First-principles data

PBEsol, quasi-harmonic to first order gives perovskite potassium magnesium trifluoride (space group Pm-3m, No. 221) a mean linear thermal expansion at 300 K by PBEsol of 20.3 10⁻⁶/K and a mean Grüneisen parameter at 300 K by PBEsol of 1.49. Experimentally, it has a Grüneisen parameter of 1.6.